| Compound | Symmetry | Theory | Remark | Highest Γ-point phonon frequency [cm^-1] |
|---|---|---|---|---|
| antiperovskite Mg<sub>3</sub>BiN | - | r2SCAN+rVV10 | without LO-TO splitting | 427 |
| Ca<sub>5</sub>As<sub>6</sub>P<sub>2</sub> | C2/m, #12 | r²SCAN | without LO-TO splitting | 388 |